Simulation summary

Q: What does r2SCAN + Landauer transport give for the fcc Cu(111) / Al-terminated Cmmm Al2Ti(001) junction (listed from the bottom up, matched at 18:4 surface cells, strained by up to 2.5%, each crystal's close-packed rows turned from the last one's by 2°) (remark: this method missed its lab check on sharp joins of pure metals; an idealized interface)?
A: The specific resistance is 4.35 fΩ m², the mean electron reflection probability for incidence from the lower Cu is 85.8 %, the R̄ for electrons incident from the upper Al2Ti is 53.0 % and the Landauer conductance per unit cross-sectional area is 0.1593 ×10¹⁵ S/m².

Q: What does transition-state theory on r2SCAN+rVV10 give for MoOCl4 adsorbed on clean (111) surface of platinum (cell footprint 1.07 nm², gas pressure set to 10 Pa) (remark: its electronic state is in doubt)?
A: The log10 of the fractional coverage of physisorbed or chemisorbed intact molecules in equilibrium with the gas at 250 °C, not counting reactions is 0.0.

Task: estimate the detailed balance with unit sticking on rev-vdW-DF2 result for I adatom on Si-terminated Mo3Si(110) (remark: this method missed its lab check on binding energies).
Answer: log₁₀ of the desorption rate coefficient in s⁻¹ at 200 °C -13.0, log₁₀ of the desorption rate coefficient in s⁻¹ at 300 °C -8.3 and log₁₀ of the desorption rate coefficient in s⁻¹ at 400 °C -5.0

Q: What does BEEF-vdW on rescaled rev-vdW-DF2 geometries give for a substitutional Zn impurity at a lattice site 4.5 Å beneath the (111) surface of Pd (remark: the same calculation in rev-vdW-DF2 missed its lab check on pure metals)?
A: The E_f(Zn_Pd) with respect to solid Zn and Pd is -1.49 eV.

Task: estimate the r2SCAN result for a Ga atom (bonded to 4 O; to 5 O without the defect; 2.34 Å from the defect) at interstitial H (charge -1; as a hydroxyl; nearest metals Ga at 2.3 Å, Zn at 2.6 Å, Ga at 2.7 Å, Zn at 2.9 Å and Zn at 3.3 Å) in amorphous In-Ga-Zn oxide (In:Ga:Zn = 1:3:2) (remark: such values missed their lab check; a learned potential made the glass; metals trap two of the electrons, and in HSE06 such forms are almost never as stable as charge +1).
Answer: nuclear quadrupole coupling constant C_Q of ⁷¹Ga 27.9 MHz and asymmetry parameter of the nuclear quadrupole interaction 0.60

Task: estimate the ωB97M-V//ωB97X-D3(BJ) result for gaseous P(SH)3 (name: tris(sulfanyl)phosphine) (remark: not checked against measurements).
Answer: ionization energy without geometry relaxation 8.80 eV, adiabatic ionization energy (AIE) 8.45 eV, adiabatic EA with the anion optimized to a complex of weakly interacting fragments 1.15 eV and VDE of the anion (dissociated into weakly bound fragments) 1.97 eV

Q: What does LAK on r2SCAN geometries give for Si3Ge (P-4m2) doped with boron to 7.5×10²⁰ cm⁻³ (6.25% of the germanium sites) (long-range-ordered alloy, regularly spaced neutral dopants, constrained to the pristine r2SCAN cell, no SO coupling) (remark: the same calculation in HSE06 missed its lab check)?
A: The computed ΔEg on doping (host-like band edges) is 0.009 eV.

Task: estimate the transition-state theory on rev-vdW-DF2 with r2SCAN+rVV10's prefactor result for a single copper adatom on bare WC(0001) ending in W (remark: the same calculation in r2SCAN+rVV10 missed its lab check on barriers).
Answer: jump rate per path along the easiest diffusion direction at 25 °C 1.2e+09 s⁻¹, jump rate per path along the easiest diffusion direction at 100 °C 5.4e+09 s⁻¹, jump rate per path along the easiest diffusion direction at 250 °C 3.1e+10 s⁻¹ and jump rate per path along the easiest diffusion direction at 400 °C 8.1e+10 s⁻¹

Task: estimate the RPBE//rev-vdW-DF2 result for the dissociation of adsorbed CH3CH into adsorbed CH3C and H on the Al/Ni-terminated NiAl(110) surface (remark: not checked against measurements).
Answer: ΔrE for separately adsorbed species -0.32 eV

Task: estimate the detailed balance with unit sticking on RPBE//rev-vdW-DF2 result for cyclo-C(CCH2)CHCHCHCH adsorbed on the Al/Ir-terminated IrAl(110) surface (remark: the same calculation in rev-vdW-DF2 missed its lab check on binding energies).
Answer: log₁₀ of the desorption rate coefficient in s⁻¹ at 200 °C 6.8, log₁₀ of the desorption rate coefficient in s⁻¹ at 300 °C 9.1 and log₁₀ of the desorption rate coefficient in s⁻¹ at 400 °C 10.7

Q: What does PBEsol ΔSCF on r2SCAN geometries give for an O atom (bonded to 1 Al at 1.77 Å and 2 Hf at 2.12 to 2.16 Å; bonded to the added Al; 2.1 Å into the amorphous HfO2 from the electrode's outer plane) at Al on Ti's site (0.9 Å outside the electrode's outer plane) in a stack of amorphous HfO2 layer between (001)-oriented TiN electrodes with an additional 5.2 oxygen atoms per square nanometre (remark: atoms' shifts narrowly missed their lab check; one small model of the interface; the stack has a lower, rebuilt form; includes a wider rearrangement of the stack; atoms move off their sites; the shift's zero is unsure by a few tenths of an eV)?
A: The O 1s CLS vs. the mean BE 3–5.5 Å from the metal in defect-free a-HfO2 is -0.04 eV, the initial-state binding-energy shift ΔE_init of O 1s w.r.t. the site average in pristine a-HfO2 at a distance of 3 to 5.5 Å from the metal is -0.16 eV and the final-state contribution to the O 1s core-level shift relative to the average line 3 to 5.5 Å from the metal in defect-free amorphous HfO2 is 0.12 eV.

Task: estimate the ωB97M-V//ωB97X-D3(BJ) result for the gas-phase dissociation Mo(tBu)Cl5⁻ (rearranged) → MoCl5 + tBu⁻ (remark: not checked against measurements; far from the other functionals; spin-contaminated; lacks the spin-orbit correction).
Answer: dissociation energy D_0 4.83 eV